When the etch step (*N)2(*NH)SiCl + HF(g) + HF(g) → (*N)2SiClF + *NH2 + HF(g) (HF breaking the Si-N back bond (to *NH), with a second HF as the proton's relay) on β-Si₃N₄(0001) slab covered with 6.0 Cl/nm² and 6.0 NH/nm² (in-plane cell area of 1.50 nm²) is calculated with RPBE//r2SCAN+rVV10 (remark: not checked against measurements), the total binding energy of the two coadsorbed reactants relative to the free molecules and surface (negative if bound) is -0.11 eV.

When the etch step (*O)SiF3 + HF(g) + HF(g) → *OH + HF(g) + SiF4(g) (HF breaking the last Si-O back bond, with a second HF as the proton's relay; once the site has reacted with 2 HF) on SiO₂(101) (α-cristobalite) with a surface hydroxyl density of 4.9 nm⁻² in the form of single silanols (cell area 1.63 nm²) is calculated with RPBE//r2SCAN+rVV10 (remark: not checked against measurements), the total binding energy of the two co-adsorbed molecules before reaction (negative if bound) is -0.69 eV, the energy of reaction between the separated reactants and the separated products is -0.47 eV, the ΔE (separated reactants → separated products, best site) is -0.52 eV, the energy of the adsorbed products relative to the separated reactants, before desorption is -0.56 eV and the E_des,total (both gaseous products) is 0.09 eV.